{"formula": "Sc10CuAu", "sg": "I4/mmm", "xc": "HSE06", "E_form [eV atom⁻¹]": -0.18}
{"formula": "tetragonal ZrTaGa", "sg": "P4/nmm", "xc": "TM", "E_form [eV atom⁻¹]": -0.46}
{"formula": "orthorhombic KMg2InSe2S2", "sg": "Fmm2", "xc": "r2SCAN", "volume [Å³/atom]": 27.4}
{"formula": "tetragonal Ba2MoO4", "sg": "I4/mmm", "xc": "PBEsol", "volume [Å³/atom]": 15.1}
{"formula": "WNi4", "sg": "I4/m", "xc": "CHGNet 0.3.0 (machine-learned potential)", "wavenumber of the lowest-lying optical phonon at the Brillouin zone centre (negative if imaginary) [cm^-1]": 112.4}
{"formula": "hexagonal CsCdP", "sg": "P63/mmc", "xc": "PBEsol", "orientationally averaged effective hole mass (harmonic average) [m_0]": 0.082, "shear modulus (VRH average) [GPa]": 19.93, "polycrystalline Young's modulus (Hill) [GPa]": 49.48, "elastic stiffness constant C11 [GPa]": 83.04, "elastic stiffness constant C12 [GPa]": 30.79}
{"formula": "monoclinic HfPt4S10", "sg": "C2/m", "xc": "rVV10", "orientationally averaged effective hole mass (harmonic average) [m_0]": 1.051, "shear modulus (VRH average) [GPa]": 24.84, "polycrystalline Young's modulus (Hill) [GPa]": 62.87, "Poisson's ratio (Voigt–Reuss–Hill average)": 0.265}
{"formula": "orthorhombic Ba2Au2Sn", "sg": "Immm", "case": "-3% biaxial strain in the (100) plane", "xc": "MACE-MPA-0 (machine-learned potential)", "volume [Å³/atom]": 30.4}
{"formula": "cubic Cs2NaZnF6", "sg": "Fm-3m", "xc": "HSEsol", "wavenumber of the lowest-lying optical phonon at the Brillouin zone centre (negative if imaginary) [cm^-1]": -308.9}
{"formula": "InGaAs2", "sg": "R3m", "xc": "PET-OMat-S (machine-learned potential)", "volume [Å³/atom]": 26.8}
{"formula": "WHf2S2Se4", "sg": "C2", "xc": "r2SCAN+rVV10", "remark": "without LO-TO splitting", "highest phonon wavenumber at q = 0 (without LO–TO splitting) [cm^-1]": 323}
{"formula": "monoclinic SnHf2S2Se4", "sg": "C2", "xc": "optB88-vdW", "volume [Å³/atom]": 25.7}
{"formula": "tetragonal NbTa4", "sg": "I4/mmm", "xc": "r2SCAN+SOC", "density of states N(E) averaged over approximately E_F ± 0.2 eV [states/eV per atom]": 1.333}
{"formula": "trigonal CdHg5Te6", "sg": "P3m1", "case": "+1.6% uniaxial strain along [0001]", "xc": "r2SCAN", "cell parameter a [Å]": 4.627, "length of lattice vector c [Å]": 23.12, "crystal density [g/cc]": 7.286, "average nearest-neighbor distance ⟨d_NN⟩ [Å]": 2.851, "d_min(Te–first shell) [Å]": 2.845, "longest Te bond length in the first coordination shell [Å]": 2.865}
{"formula": "rhombohedral Ca2Mg3Al", "sg": "R-3m", "xc": "PBEsol", "density of states N(E) averaged over approximately E_F ± 0.2 eV [states/eV per atom]": 0.644, "orientationally averaged unscreened plasma frequency [eV]": 4.785, "basal-plane Drude plasma energy ħω_p [eV]": 4.419, "intraband plasma energy for polarisation parallel to the c axis [eV]": 5.444, "direction-averaged ρλ [10⁻¹⁶ Ω m²]": 13.48, "in-plane ρ_0 × λ (⊥ c) [10⁻¹⁶ Ω m²]": 15.00}
{"formula": "tetragonal Nb6MoZn", "sg": "I4/mmm", "xc": "PBEsol", "bulk elastic modulus [GPa]": 186}